1. Immm RbO(011) on R-3c Al2O3(01-12), fit 2: r2SCAN+rVV10 with HSE06 band edges VBM of RbO relative to Al2O3 4.86 eV, CBM of RbO relative to Al2O3 0.166 eV
2. Cmc21 Ca3Ti2O7(100) on P-3m1 Sm2O2S(01-11): r2SCAN+rVV10 work of separation (WoS) 1.12 J m⁻², shortest interfacial contact distance 2.22 Å, interface dipole -1.46 eV
3. film of MoSi2(101) on Pr2O2Te(101): r2SCAN+rVV10 with HSE06 band edges (remark: this method failed a lab check: a barrier's change between two metals on one substrate; 4f levels left out) barrier height ΦBn 2.16 eV, barrier height ΦBp 0.0918 eV
4. MoSe2(0001) with a BaZnO2(10-10) overlayer: r2SCAN+rVV10 work of separation (WoS) 0.438 J m⁻², shortest interfacial contact distance 2.64 Å, interface dipole 0.206 eV